HfN₁₂Zr₂₃ (space group No. 25) | r2SCAN | bulk elastic modulus: 184 GPa
MoTiZr (space group No. 74) | r2SCAN | G: 37 GPa | elastic modulus (E): 101 GPa
Mn2Co21B6 (space group Fm-3m) | r2SCAN | lowest antisite pair formation energy: -0.33 eV
IrGe (space group Pnma) | r2SCAN | lowest antisite pair formation energy: 2.89 eV
RbSr2BiO5 (space group Immm) | r2SCAN | magnetic moment: 0.00 μ_B/atom
tetragonal BW, face: (1 1 2), rich: B | r2SCAN | E_surf of the energetically preferred (112) termination in the B-rich limit: 2.43 J m-2 | Φ of the (112) surface (lowest-energy termination, B-rich limit): 4.78 eV
Ba₂CdSe₃ (101) (space group No. 62) | r2SCAN+rVV10 | surface energy σ: 0.60 J m-2
Ti32Ge8Si24B (space group Cm), no spin | r2SCAN | mass density: 4.80 g/cm3 | cohesive energy of the solid: 5.32 eV/atom | Fermi-level density of states: 0.274 per eV per atom
MnAu2 (space group I4/mmm) | r2SCAN | cell volume per atom: 16.7 Å³ per atom
CaS₂Sr (space group No. 123) | HSE06 | calculated VBM–CBM gap: 3.44 eV
O₁₂Sc₄Ti₃ (012̄) (space group No. 2) | G0W0@r2SCAN, with the vacuum from r2SCAN | ionisation energy of the most stable surface (G₀W₀): 7.97 eV | E_vac − E_CBM (G0W0, most stable face): 3.23 eV
Ba₂Ge₂MnO₇ (101) (space group No. 113) | the study of adsorption in HSE06+D4 (starting from r2SCAN's structures) | CO adsorption energy (HSE06+D4): -0.49 eV | H₂O adsorption energy (HSE06+D4): -1.12 eV | E_ads(CO) − E_ads(H₂O) (HSE06+D4): 0.62 eV
GeNd₂O₅ (100) (space group No. 14) | r2SCAN (remark: about 0.6 eV more on a face of like energy; 4f levels left out) | EA (semi-local DFT): 1.36 eV | semilocal IP: 6.00 eV
Ba₃CrO₅ (space group No. 140) | r2SCAN | G: 38 GPa | elastic modulus (E): 99 GPa
Hf₂Se₄Ti (space group No. 12) | r2SCAN+rVV10 | magnetic moment: 0.00 μ_B/atom
Ge3N4 (space group P31c) | HSE06 | calculated Eg^dir: 3.85 eV | calculated band gap including spin-orbit coupling: 3.80 eV
RhSn₂ (111) (space group No. 225) | RPBE | H adsorption energy (RPBE): 0.07 eV | E_ads of CO (RPBE): -0.857 eV | RPBE ΔΔE_ads (H − CO): 0.93 eV
AgInMg₂Te₄ (space group No. 121), Co_In | the study of a defect (r2SCAN+rVV10, against HSE06's band edges) | energy of formation of the defect with the Fermi energy at the gap centre, in the growth limit that favours it: 0.87 eV
InAlSe2 (space group I4/mcm), (110) surface | r2SCAN+rVV10 | VBM depth below vacuum: 4.90 eV
Ho₂InNi₂ (space group No. 127) | r2SCAN | enthalpy of formation: -0.55 eV/atom
Si₃Y (space group No. 139), Neᵢ | r2SCAN (remark: with the framework broken) | interstitial neon binding energy: -3.11 eV
CdInCrS4 (space group Imma) | HSE06 | calculated Eg^dir: 2.54 eV
Al₃CoZr₂ (112̄0) (space group No. 166) | r2SCAN | surface energy σ: 1.95 J m-2
ScMg5 (space group Cmmm), interstitial H | r2SCAN | interstitial hydrogen binding energy: 0.49 eV | lattice volume expansion due to a single hydrogen interstitial: 0.2 Å³ | change in total magnetic moment of the cell on adding one H atom: 0.00 μB